Calculated properties

Formula  Space group  Functional  Remark  Ratio of bulk modulus to shear modulus  Longitudinal acoustic velocity [km s⁻¹]  Shear wave velocity [km s⁻¹]  Debye-averaged speed of sound [km s⁻¹]  Θ_D [K]  Amorphous limit of the lattice thermal conductivity [W/m·K]
Tb2MnGa6  Fm-3m  r²SCAN  metallic, and in good metals electrons carry most of the heat  1.85  4.28  2.40  2.67  301  0.72